When In substituting for Al in LuAlO3 in Imma (1 in 8) is calculated with r2SCAN+D3(BJ)-ATM, the substitution energy is 5.48 eV.
When CGe6Si6Sn in Cm is calculated with r²SCAN, the density of states within about 0.4 eV of the Fermi level is 0.068 states/eV per atom.
We ran r²SCAN on Sc3Ru2Co in C2/m and found that its density of states within about 0.4 eV of the Fermi level is 0.722 states/eV per atom.
We ran PET-MAD-S 1.6 (machine-learned potential) on a CHf2Sb(11-20) slab in R-3m (5.1 Å thick film) and found that its surface energy is 2.03 J/m².
We ran HSE06 on neutral O in an interstitial position in Pd7Ru in Fm-3m (cell size N_atoms = 32) and found that its density of states within about 0.4 eV of the Fermi level is 1.033 states/eV per atom.
When Cl6SrTh in R-3 is calculated with SOGGA (remark: doubtful: it includes the strain energy of another functional's geometry), the energy of formation is -2.24 eV per atom.
When a Mg5S4Se(100) slab in I4/mmm (7.4 Å thick film) is calculated with HSE06, the ionization potential is 5.21 eV.
We ran PBEsol on Mg incorporated on the Sr sublattice in AsPd2PtSr in C2/m (site fraction 1/6) and found that its density of states within about 0.4 eV of the Fermi level is 0.444 states/eV per atom.